DFT results

With HSE06 hybrid DFT, we obtain for a (101)-oriented CaRbCl3 surface [P4/mbm, No. 127] (6.5 Å thin film) an electron affinity (EA) of 1.2 eV. Calculations on a (11-20)-oriented GeSi5C2 surface [P3m1, No. 156] (8.4 Å thin film) with BLYP yield an electron affinity (EA) of 4.2 eV. With r2SCAN meta-GGA, we obtain for a (100)-oriented MnNaRb2F6 surface [I4/mmm, No. 139] (5.9 Å thin film) an electron affinity (EA) of 3.5 eV. With r2SCAN meta-GGA, we obtain for the (110) surface of MgSnSb2 [I-42d] (9.2 Å film) an electron affinity (EA) of 4.4 eV. With BLYP, we obtain for a (010)-oriented Cd2Cs2SPo2 surface [C2/m, No. 12] (9.4 Å thin film) an electron affinity (EA) of 2.5 eV. With HSE06 hybrid DFT, we obtain for a (010)-oriented SrS2 surface [C2/c, No. 15] (4.5 Å thin film) an electron affinity (EA) of 2.9 eV. Calculations on a (001)-oriented NbBiO4 surface [I41/a, No. 88] (8.4 Å thin film) with HSE06 hybrid DFT yield an electron affinity (EA) of 3.9 eV. Calculations on the (100) surface of CsRbBr2F2 [I4mm] (4.2 Å film) with r2SCAN+D3(BJ) yield an electron affinity (EA) of 2.4 eV. With r2SCAN+D3(BJ)-ATM, we obtain for a (100)-oriented CdK2GeO4 surface [I-4, No. 82] (11.8 Å thin film) an electron affinity (EA) of 3.3 eV. Calculations on a (101)-oriented Cu2BeI4 surface [I-42m, No. 121] (10.5 Å thin film) with HSE06 hybrid DFT yield an electron affinity (EA) of 2.3 eV. With HSE06 hybrid DFT, we obtain for a (010)-oriented MnHfO4 surface [P2/c, No. 13] (15.4 Å thin film) (remark: not the ground state) an electron affinity (EA) of 5.9 eV. With r2SCAN meta-GGA, we obtain for the (110) surface of BaSr2CrF8 [P-1] (7.1 Å film) an electron affinity (EA) of 2.0 eV. With sX-LDA, we obtain for a (100)-oriented Al2PAs surface [Pca21, No. 29] (6.8 Å thin film) an electron affinity (EA) of 4.1 eV. With r2SCAN meta-GGA, we obtain for a (11-20)-oriented KRb2At3 surface [P-3m1, No. 164] (5.2 Å thin film) an electron affinity (EA) of 1.7 eV. Calculations on a (11-20)-oriented Ti3MgO6 surface [R-3, No. 148] (5.2 Å thin film) with HISS yield an electron affinity (EA) of 3.1 eV. Calculations on the (100) surface of Sr3SiO [Pnma] (3.5 Å film) with DFT (PBEsol) yield an electron affinity (EA) of 2.4 eV.